Simulation summary

At the HSE03 level, the (11-20) surface of MgCuAs in P3m1 (4.1 Å film) shows an E_vac − E_CBM of 3.8 eV.
According to SCAN, a sheet of ZrS3 has an E_vac − E_CBM of 4.8 eV.
At the r2SCAN+D4 level, a (100) slab of ordered Cd₀.₈Zn₀.₂Te in I4̄, no. 82 (20.2 Å thick film) shows an E_vac − E_CBM of 4.2 eV.
At the WC level, a (001) slab of NaIBr₃ in P1̄, no. 2 (16.1 Å thick film) shows an E_vac − E_CBM of 4.9 eV.
According to HSE06, a (010) slab of brookite TiO₂ (13.8 Å thick film) has an E_vac − E_CBM of 4.9 eV. Experimentally, TiO2 (phase not stated) has an electron affinity of 4.2 eV (approximate, solar cell photoanode).
According to PBEsol, a (112̄0) slab of CaHgI₂ in R3̄m, no. 166 (6.6 Å thick film) has an E_vac − E_CBM of 2.4 eV.
According to rVV10, a two-dimensional structure of GaSBr in Pmn2₁, no. 31 (3L) has an E_vac − E_CBM of 4.8 eV.
At the r2SCAN+D3(BJ) level, a two-dimensional structure of TiGeTe₆ in C2/m, no. 12 (2L) shows an E_vac − E_CBM of 4.4 eV.
According to PBEsol, a (112̄0) slab of LiSbO₃ in R3̄c, no. 167 (7.8 Å thick film) has an E_vac − E_CBM of 6.2 eV.
At the r²SCAN level, a (010) slab of Sr₂ZrSnO₆ in P2₁/c, no. 14 (11.5 Å thick film) shows an E_vac − E_CBM of 2.9 eV.
According to SOGGA, a (100) slab of RbMoPO₅Cl in P4/nmm, no. 129 (9.7 Å thick film) has an E_vac − E_CBM of 4.5 eV.
At the HSE06 level, a (010) slab of monoclinic GdNbO₄ (5.5 Å thick film) shows an E_vac − E_CBM of 2.5 eV.
According to HSE06, a (010) slab of ordered AlAs₀.₄Sb₀.₆ in Cm, no. 8 (8.4 Å thick film) has an E_vac − E_CBM of 4.0 eV.
According to r²SCAN, a sheet of Hf3S3Se2Te has an E_vac − E_CBM of 4.8 eV.
According to AM05, a (112̄0) slab of CaAuP in P6₃/mmc, no. 194 (6.3 Å thick film) has an E_vac − E_CBM of 3.8 eV.
According to r²SCAN, a (101̄0) slab of Cd₂HgO₃ in R3̄m, no. 166 (5.9 Å thick film) has an E_vac − E_CBM of 4.9 eV.